orthorhombic LiInSn<sub>2</sub>O<sub>6</sub> (Pmm2, #25), -1.5% biaxial strain parallel to (001); GGA-PBEsol; maximum distance from O to its first-shell neighbors 2.281 angstrom; (001) out-of-plane strain 1.400 %
hcp Rh (P63/mmc); GGA-PBEsol; near-Fermi-level density of states (DOS, window half-width ≈ 0.2 eV) 1.589 states/eV per atom
trigonal In<sub>2</sub>GaNAs<sub>2</sub> (P3m1, #156); r²SCAN; near-Fermi-level density of states (DOS, window half-width ≈ 0.2 eV) 0.156 states/eV per atom
orthorhombic Pb<sub>2</sub>ZrSnO<sub>6</sub> (Amm2, #38), -3% biaxial strain parallel to (100), zero out-of-plane strain; r²SCAN; conduction-band effective mass 0.34 m_0
orthorhombic ZrGe<sub>3</sub>O<sub>8</sub> (Immm, #71); r²SCAN; calculated direct gap E<sub>g</sub>,dir 2.303 eV
Sr2TiSnO6 (P4/mmm), at 3 GPa; GGA-PBEsol (remark: without LO-TO splitting); highest-frequency Γ mode without LO–TO splitting 818 cm⁻¹
orthorhombic Al<sub>3</sub>PAs<sub>2</sub> (Cmc2<sub>1</sub>, #36); PET-MAD-S 1.6 (machine-learned potential); formation energy -0.65 eV per atom
trigonal HfMoC (P3m1, #156); MS2 (remark: doubtful: it includes the strain energy of another functional's geometry); formation energy -0.41 eV per atom